Simulation summary

acetone adsorbed on amorphous SiO2 with 2.1 OSiMe3 and 2.1 OH per nm², non-dissociative adsorption, θ = 0.69 nm⁻²; r2SCAN+rVV10 (remark: not checked against measurements; distant slab atoms move, so it may depend on the cell's size; one small patch, and a learned potential made the glass; the surface is metastable, as it has a lower form; at best metastable, as a reacted form is lower in r2SCAN+rVV10); energy of adsorption, negative when adsorption is favorable: -0.71 eV
HfCl4 adsorbed on fluorinated anatase TiO2(001), with 4.7 terminal F per nm², non-dissociative adsorption, θ = 0.78 nm⁻²; ωB97M-V//r2SCAN+rVV10 (remark: not checked against measurements; the real surface's reconstruction is left out); energy of adsorption, negative when adsorption is favorable: -2.25 eV
C2H2 on the hydroxylated (-111) facet of monoclinic-phase HfO2 bearing both terminal (2.3 nm⁻²) and bridging (2.3 nm⁻²) OH, non-dissociative adsorption, θ = 0.76 nm⁻²; rev-vdW-DF2//r2SCAN+rVV10 (remark: not checked against measurements; a bond of the surface opens); energy of adsorption, negative when adsorption is favorable: -0.52 eV
PF3 on N/Ru(0001) at an N precoverage of 3.8 atoms/nm², surface cell area 1.59 nm²; r2SCAN+rVV10//rev-vdW-DF2 (remark: the same calculation in rev-vdW-DF2 missed its lab check on clean surfaces); Ead (negative = bound): -2.05 eV
W(CO)6 on clean α-Al2O3(0001), non-dissociative adsorption, θ = 0.73 nm⁻²; rev-vdW-DF2//r2SCAN+rVV10 (remark: not checked against measurements); energy of adsorption, negative when adsorption is favorable: -1.01 eV
CH4 adsorbed on diamond(100)-(2×1), with one H on each dimer atom, coverage 0.99 per nm², intact; RPBE-D3//r2SCAN+rVV10 (remark: not checked against measurements); energy of adsorption, negative when adsorption is favorable: -0.12 eV
TiF3 adspecies on the Al termination of Al3Ti(110); r2SCAN+rVV10//rev-vdW-DF2 (remark: the same calculation in rev-vdW-DF2 missed its lab check; may include the slab's own magnetism); Ead (negative = bound): -2.77 eV; formation energy relative to Ti(s), HF(g) and H2(g): -6.25 eV
SiCl4 adsorbed on fluorinated wurtzite ZnO(10-10), with 11.9 F per nm², coverage 0.75 per nm², intact; RPBE-D3//r2SCAN+rVV10 (remark: not checked against measurements; the surface is metastable, as it has a lower form; at best metastable, as a reacted form is lower in r2SCAN+rVV10); energy of adsorption, negative when adsorption is favorable: -0.36 eV
CF adsorbed on TiN(111), with a full layer of NH in the places of the next N, coverage 1.08 per nm², intact; rev-vdW-DF2 (remark: not checked against measurements; an idealized termination; at best metastable, as a reacted form is lower in r2SCAN+rVV10; a bond of the surface opens); energy of adsorption, negative when adsorption is favorable: -2.98 eV
H2 on O/Rh(111) at an O precoverage of 7.9 atoms/nm², surface cell area 1.01 nm²; r2SCAN+rVV10//rev-vdW-DF2 (remark: the same calculation in rev-vdW-DF2 missed its lab check on clean surfaces; the slab's lower magnetic state isn't used); Ead (negative = bound): -0.08 eV
amorphous Si3N4 with 4.3 NH2 and 4.3 NH per nm², with adsorbed ZrCl4, non-dissociative adsorption, θ = 0.86 nm⁻²; rev-vdW-DF2//r2SCAN+rVV10 (remark: not checked against measurements; one small patch, and a learned potential made the glass; the surface is metastable, as it has a lower form); energy of adsorption, negative when adsorption is favorable: -1.86 eV
EtCOOH adsorbed on Si(100)-(2×1), with one Cl on each dimer atom, coverage 0.85 per nm², intact; rev-vdW-DF2//r2SCAN+rVV10 (remark: not checked against measurements; at best metastable, as a reacted form is lower in r2SCAN+rVV10); energy of adsorption, negative when adsorption is favorable: -0.26 eV